[PBEsol0] Rb2OsO4 in I-42m: atomic volume = 24.6 Å³ per atom
[vdW-DF-cx] WTi2VO8 in Cmmm, point defect N_O (next to 2 Ti and 1 V), 1 of 16 replaced (remark: not the ground state; doubtful: it includes the strain energy of another functional's geometry): energy of substitution = 2.95 eV
[PET-OMAD-S (machine-learned potential)] Mg4RuRhIrAu in P2/m: atomic volume = 15.1 Å³ per atom
[DFT-r2SCAN] γ-VH2 in Fm-3m, Mo substituting for V, 1 in 16: energy of substitution = 0.99 eV